RPBE predicts that NiRh$_{3}$Zn$_{4}$(110) surface [P4/mmm, No. 123] has an adsorption energy of whole H2O in RPBE of -0.09 eV.